Calculated properties

[r²SCAN] ScHfMo4 (F-43m), Ta substituting for Mo, 1 in 16: density of electronic states g(E) within roughly 0.4 eV on either side of the Fermi level = 0.842 states/eV per atom
[GGA-PBEsol] MgYNiCu (#216): density of electronic states g(E) within roughly 0.4 eV on either side of the Fermi level = 0.660 states/eV per atom
[LDA+SOC] La₂FeGaC (#123): density of electronic states g(E) within roughly 0.4 eV on either side of the Fermi level = 0.848 states/eV per atom, largest atomic spin magnetic moment = 0.078 Bohr magnetons, maximum absolute site-resolved orbital moment m_orb = 0.010 Bohr magnetons
[GGA-PBEsol] RhPt₃Sb₈ (#148) (remark: doubtful): density of electronic states g(E) within roughly 0.4 eV on either side of the Fermi level = 0.389 states/eV per atom
[HSE] V₂W₃CN₄ (#156), neutral nitrogen vacancy (Vac_N) (site 3 of 4), 40 atoms/cell: density of electronic states g(E) within roughly 0.4 eV on either side of the Fermi level = 0.161 states/eV per atom
[HSE12s] Rh₃Cu (#12), neutral copper vacancy (VCu), 32 atoms/cell: density of electronic states g(E) within roughly 0.4 eV on either side of the Fermi level = 0.828 states/eV per atom
[r2SCAN+SOC] TiPt₁₂Sn₃ (#123), substitutional indium impurity at the tin site (InSn) (site 1 of 2), site fraction 1/6: density of electronic states g(E) within roughly 0.4 eV on either side of the Fermi level = 0.358 states/eV per atom
[HSE] HfFe6Ga6 (Immm): density of electronic states g(E) within roughly 0.4 eV on either side of the Fermi level = 0.324 states/eV per atom, spin polarization ratio near the Fermi energy = -19.55 %, largest atomic spin magnetic moment = 2.897 Bohr magnetons
[HSE] Ca₂PdNi₃As₄ (#115), neutral calcium vacancy (VCa), 30 atoms/cell: density of electronic states g(E) within roughly 0.4 eV on either side of the Fermi level = 0.446 states/eV per atom
[GGA-PBEsol] Ru3Co6Cu5 (P3m1), Ag substituting for Ru (site 2 of 3), 16.7% Ag (remark: doubtful): density of electronic states g(E) within roughly 0.4 eV on either side of the Fermi level = 0.913 states/eV per atom, spin polarization ratio near the Fermi energy = -26.78 %, largest atomic spin magnetic moment = 1.637 Bohr magnetons
[HSE06+D3(BJ)] AsS (#12), neutral sulfur on the arsenic site (SAs), 36 atoms/cell: density of electronic states g(E) within roughly 0.4 eV on either side of the Fermi level = 0.088 states/eV per atom
[TM] BaPd₂Bi₃ (#166): density of electronic states g(E) within roughly 0.4 eV on either side of the Fermi level = 0.397 states/eV per atom
[HSE] Ti₆PtNiSi₈ (#6), neutral nickel on the silicon site (NiSi) (site 7 of 8), 32 atoms/cell: density of electronic states g(E) within roughly 0.4 eV on either side of the Fermi level = 0.406 states/eV per atom
[HSE03] ScSb (#194), neutral interstitial antimony (Sbᵢ), 32 atoms/cell: density of electronic states g(E) within roughly 0.4 eV on either side of the Fermi level = 0.232 states/eV per atom
[HSE] LaAuAgGe₂ (#119): density of electronic states g(E) within roughly 0.4 eV on either side of the Fermi level = 0.214 states/eV per atom, G_VRH = 49.00 GPa, VRH-averaged elastic modulus E = 125.0 GPa, elastic stiffness c11 = 155.2 GPa, elastic stiffness c12 = 46.48 GPa, elastic stiffness c13 = 71.91 GPa
[r2SCAN-L] Ru₅CuAl₆ (#12), substitutional lead impurity at the aluminum site (PbAl) (next to 6 Al, 2 Cu and 6 Ru), site fraction 1/12: density of electronic states g(E) within roughly 0.4 eV on either side of the Fermi level = 0.479 states/eV per atom
[LAK] SrPd₆Sb₄ (#187): density of electronic states g(E) within roughly 0.4 eV on either side of the Fermi level = 0.426 states/eV per atom
[r2SCAN+SOC] PdAu₂Zn₂ (#166), neutral gold on the zinc site (AuZn), 35 atoms/cell: density of electronic states g(E) within roughly 0.4 eV on either side of the Fermi level = 0.234 states/eV per atom
[HSE] Ca2MgNi2 (P4/mbm), neutral Ni vacancy, 30-atom cell: density of electronic states g(E) within roughly 0.4 eV on either side of the Fermi level = 0.459 states/eV per atom
[GGA-PBEsol] B2 FeAl, substitutional tin impurity at the iron site (SnFe), site fraction 1/16: density of electronic states g(E) within roughly 0.4 eV on either side of the Fermi level = 1.019 states/eV per atom, spin polarization ratio near the Fermi energy = -47.59 %, total magnetic moment per cell = 7.62 Bohr magnetons, largest atomic spin magnetic moment = 1.167 Bohr magnetons
[LDA] B6N3P2As (P3m1): density of electronic states g(E) within roughly 0.4 eV on either side of the Fermi level = 0.040 states/eV per atom
[vdW-DF-cx] MnRu₂Sb (#225), substitutional scandium impurity at the manganese site (ScMn), site fraction 1/8: density of electronic states g(E) within roughly 0.4 eV on either side of the Fermi level = 0.505 states/eV per atom, spin polarization ratio near the Fermi energy = 87.81 %, total magnetic moment per cell = 28.08 Bohr magnetons, largest atomic spin magnetic moment = 3.420 Bohr magnetons
[r2SCAN+D3(BJ)-ATM+SOC] Zr₂VAl₃ (#166): density of electronic states g(E) within roughly 0.4 eV on either side of the Fermi level = 0.828 states/eV per atom
[GGA-PBEsol] Ba3Cu4Sb4 (P-1): density of electronic states g(E) within roughly 0.4 eV on either side of the Fermi level = 0.272 states/eV per atom
[BEEF-vdW] TaAu₂Cu (#123), neutral tantalum on the copper site (TaCu), 32 atoms/cell: density of electronic states g(E) within roughly 0.4 eV on either side of the Fermi level = 0.610 states/eV per atom
[r²SCAN] RhNi₃Al₄ (#123): density of electronic states g(E) within roughly 0.4 eV on either side of the Fermi level = 0.457 states/eV per atom
[GGA-PBEsol] YPd₈Ga₄ (#12), neutral interstitial palladium (Pdᵢ), 26 atoms/cell: density of electronic states g(E) within roughly 0.4 eV on either side of the Fermi level = 0.384 states/eV per atom
[r²SCAN] YPd₂Si₂ (#139), substitutional platinum impurity at the palladium site (PtPd), 10% Pt doping: density of electronic states g(E) within roughly 0.4 eV on either side of the Fermi level = 0.453 states/eV per atom
[r²SCAN] MgCr₅Se₈ (#119): density of electronic states g(E) within roughly 0.4 eV on either side of the Fermi level = 0.210 states/eV per atom, spin polarization ratio near the Fermi energy = 99.93 %, largest atomic spin magnetic moment = 3.722 Bohr magnetons
[BLYP] Ba₂SrCa (#123): density of electronic states g(E) within roughly 0.4 eV on either side of the Fermi level = 1.303 states/eV per atom
[MGGAC] PdNi2Si2 (P4/mbm): density of electronic states g(E) within roughly 0.4 eV on either side of the Fermi level = 0.166 states/eV per atom
[GGA-PBEsol] Zr₂Pd₃NiAl₂ (#156), neutral aluminum vacancy (VAl) (next to 3 Ni and 3 Pd), 32 atoms/cell: density of electronic states g(E) within roughly 0.4 eV on either side of the Fermi level = 0.604 states/eV per atom